PBEsol gives Si incorporated on the Ga sublattice (site 2 of 4) in Ga₄Al₂P₃Sb₃ (P3m1) (on 1 of 12 sublattice sites) (remark: doubtful) a substitution energy E_sub of 0.87 eV.